Simulation summary

[PBE0-D3(BJ)] gaseous BiFCl2: Bi-F bond distance, center to ligand = 1.997 Å, Bi-Cl bond distance, center to ligand = 2.416 Å, IAO charge on the central Bi = 1.36 e, net Bader charge on the Bi center = 1.74 e